Calculated properties

compound & space group & functional & elastic shear modulus [GPa] & elastic modulus [GPa] \\
\hline
Ho₃O₄Cl & Cmcm, No. 63 & r2SCAN+rVV10 & 33 & 92 \\